{"formula": "La7Rh3", "sg": "No. 186", "case": "r²SCAN geometry", "xc": "DFT-PBEsol", "ballistic conductance per area (across the (0001) plane) [×10¹⁵ S/m²]": 0.304, "ballistic conductance per area (across the (10-10) plane) [×10¹⁵ S/m²]": 0.229, "ballistic conductance per area (across the (11-20) plane) [×10¹⁵ S/m²]": 0.230, "ballistic conductance per area (across the (10-11) plane) [×10¹⁵ S/m²]": 0.287}
{"formula": "breakdown of CH3C(CH)N already adsorbed on molybdenum (110) into CH3CN* and CH*", "xc": "harmonic transition-state theory on optB88-vdW//rev-vdW-DF2", "remark": "the same calculation in rev-vdW-DF2 missed its lab check on barriers", "log10 of the forward rate constant in s⁻¹ (200 °C)": 6.5, "log10 of the forward rate constant in s⁻¹ (300 °C)": 7.6, "log10 of the forward rate constant in s⁻¹ (400 °C)": 8.5, "log10 of the backward rate constant in s⁻¹ (300 °C, per site at unit coverages)": 1.3}
{"formula": "SiC", "sg": "No. 216", "case": "extrinsic Frank partial, b = 1/3⟨111⟩, ξ = ⟨110⟩, SF plane (111), best core geometry from the search, dipole configuration under periodic boundary conditions, core spacing 15 Å", "xc": "DFT-r2SCAN", "remark": "not checked against measurements", "prelogarithmic elastic factor [eV/Å]": 0.790, "excess volume per unit length (mean of the C and Si cores) [Å³/Å]": 2.0}
{"formula": "β-Ga2O3", "case": "substitutional C impurity at the Ga site, Ga(tet) site, q = +1, relaxed off-site C, N_defect = 1e20 cm^-3, no scattering by free carriers, isotropic average", "xc": "PBEsol (partly with r2SCAN force constants) + T-matrix and Boltzmann transport", "remark": "the same calculation in r2SCAN missed its lab check on dopants that give free carriers; the defect's scattering is probably a little low", "lattice thermal conductivity at 200 K [W/(m K)]": 20.9, "lattice thermal conductivity at 400 K [W/(m K)]": 10.5, "lattice thermal conductivity at 600 K [W/(m K)]": 7.12}
{"formula": "Li + Mg system (two neutral atoms in free space)", "case": "state: lowest found, energy reference: free atoms", "xc": "scalar-relativistic PBE0", "remark": "not checked against measurements", "interaction energy (0.05 Å apart) [eV]": 7509.4, "interaction energy (0.07 Å apart) [eV]": 4827.3, "interaction energy (0.1 Å apart) [eV]": 2908.6, "interaction energy (0.125 Å apart) [eV]": 2056.6, "interaction energy (0.15 Å apart) [eV]": 1516.4, "interaction energy (0.2 Å apart) [eV]": 901.0}
{"formula": "o-HfO2", "sg": "No. 29", "case": "substitutional Ti impurity at the Hf site, total magnetic moment 1 μB for q = +1 and 0 μB for q = 0", "xc": "HISS", "remark": "the same atoms are lower as another defect; such barriers missed their lab check, and real ones can be far lower", "classical capture barrier from the configuration-coordinate curves (hole capture at charge 0) [eV]": 0.03, "Marcus capture barrier (hole capture at charge 0) [eV]": 0.03}
{"formula": "Ta", "sg": "No. 229", "case": "interstitial N (N_i) diffusion, path: the lowest for long-range travel", "xc": "RPBE", "remark": "the same calculation in PBEsol missed its lab check", "lowest principal value of the saddle's elastic dipole less the ground state's orientation average (positive if it expands the crystal) [eV]": 0.9, "middle principal value of the saddle's elastic dipole less the ground state's orientation average (positive if it expands the crystal) [eV]": 4.5, "highest principal value of the saddle's elastic dipole less the ground state's orientation average (positive if it expands the crystal) [eV]": 4.5}
{"formula": "amorphous In-Ga-Zn oxide (In:Ga:Zn = 1:2:1)", "case": "O atom (bonded to 1 In and 2 Ga; 3.19 Å from the defect) at interstitial H (charge -1; as a hydroxyl; nearest metals Ga at 2.4 Å, In at 2.5 Å, Ga at 2.8 Å, Ga at 2.9 Å and In at 3.0 Å)", "xc": "LAK on r2SCAN geometries", "remark": "such values missed their lab check; a learned potential made the glass; it may ionize in a larger cell; metals trap two of the electrons, and in HSE06 such forms are almost never as stable as charge +1; includes a lasting rearrangement of the glass", "quadrupole coupling C_Q of ¹⁷O [MHz]": 5.65}
{"formula": "In2O3 in the amorphous state", "case": "In atom (bonded to 6 O; to 5 O without the defect; 3.29 Å from the defect) at interstitial H (charge -1; as a hydroxyl; nearest metals In at 2.6 Å, In at 2.7 Å, In at 2.7 Å, In at 2.8 Å and In at 2.9 Å)", "xc": "DFT-r2SCAN", "remark": "such values missed their lab check, which had only other elements; a learned potential made the glass; it may ionize in a larger cell; metals trap two of the electrons, and in HSE06 such forms are almost never as stable as charge +1", "quadrupole coupling C_Q of ¹¹⁵In [MHz]": -77, "field-gradient asymmetry η": 0.55}
{"formula": "the gas-phase reaction InF2 → InF + F", "xc": "ωB97M-V//PBE0-D3(BJ)", "remark": "not checked against measurements", "bond dissociation enthalpy at 298 K [kJ/mol]": 251.9, "Gibbs energy of reaction at 298 K and 1 bar [kJ/mol]": 221, "Gibbs energy of reaction at 500 K and 1 bar [kJ/mol]": 199, "Gibbs energy of reaction at 700 K and 1 bar [kJ/mol]": 177}
{"formula": "InGaZnO4", "sg": "No. 10", "case": "substitutional Sn impurity at the In site, chemically ordered cations, lowest-energy relaxed structure in each charge state", "xc": "DD-r2SCAN", "remark": "not checked against measurements", "relaxation volume (charge +1, Fermi level at the valence band top) [Å³]": 0.2, "relaxation volume (charge +1, Fermi level at the conduction band bottom) [Å³]": 3.9, "slope of the formation energy with tensile biaxial strain in the (001) plane (charge +1, Fermi level at the valence band top) [meV/%]": 112, "slope of the formation energy with tensile strain under uniaxial stress along [100] (charge +1, Fermi level at the valence band top) [meV/%]": 25}
{"formula": "wurtzite AlN", "sg": "No. 186", "case": "substitutional In impurity at the Al site, global-minimum configuration found for each charge state", "xc": "DFT-r2SCAN", "remark": "not checked against measurements", "lowest principal value of the elastic dipole (positive if it expands the crystal) (charge 0) [eV]": 11.6, "middle principal value of the elastic dipole (positive if it expands the crystal) (charge 0) [eV]": 11.6, "highest principal value of the elastic dipole (positive if it expands the crystal) (charge 0) [eV]": 11.8}